crystal & symmetry & system & theory & remark & result \\
\hline
(001)-oriented MnCo$_4$Al$_5$ surface & P4/mmm & - & r2SCAN & - & surface energy 1.86 J/m2 \\
Ga$_2$WN$_4$ & Fd-3m & - & r2SCAN & - & formation energy -0.33 eV/atom \\
NiIrP$_6$ & Pmmn & - & r2SCAN & the magnetic order is undecided & magnetic moment 0.00 μB/atom \\
HfZrWC$_3$ & P6$_3$mc & - & r2SCAN & - & formation energy -0.74 eV/atom \\
YAl$_3$C$_3$ & P-31m & - & r2SCAN & - & density 3.67 g/cm³; energy above competing phases 153 meV/atom; cohesive energy 5.67 eV/atom \\
LuMg$_2$ & Fd-3m & - & r2SCAN & - & shear modulus 28 GPa; Young's modulus 70 GPa \\
RbBaBiTeO6 & F-43m & (111) surface & r2SCAN+rVV10 & may be polar & surface energy 1.35 J/m2 \\
ScClF2 & Cmcm & - & HSE06+D3 & - & formation energy -3.54 eV/atom \\
GeSi11C12 & P31m & - & HSE06+D3 & - & computed band gap 3.14 eV \\
(010)-oriented LuY$_2$Ni surface & Pnma & - & RPBE & on (010), next to Y & barrier to splitting gaseous CH4 in RPBE 0.79 eV; transition-state energy for splitting CH4 in RPBE 0.79 eV \\
vanadium(V) oxide (V$_2$O$_5$) & P4$_2$/mbc & (100) surface & r2SCAN & - & ionization potential 8.40 eV \\
Cs$_2$TaNbN$_4$ & I-4 & - & HSE06 & - & computed least direct gap 2.96 eV; computed band gap with spin-orbit coupling 2.87 eV \\
Ba$_2$IrO$_4$ & C2/c & - & r2SCAN & - & density 7.83 g/cm³; energy above competing phases 5 meV/atom; cohesive energy 5.36 eV/atom; states at Fermi level 0.31 per eV per atom \\
MgTa$_2$B$_6$ & R-3m & - & r2SCAN & - & formation energy -0.66 eV/atom \\
(01-13)-oriented ScAl$_2$Ge$_2$ surface & P-3m1 & - & r2SCAN & - & work function 4.19 eV \\
pyrochlore lutetium titanate & Fd-3m & compare: structure & RPBE against the same structure relaxed again & - & energy in RPBE above the lower structure in its try's report 96 meV per atom \\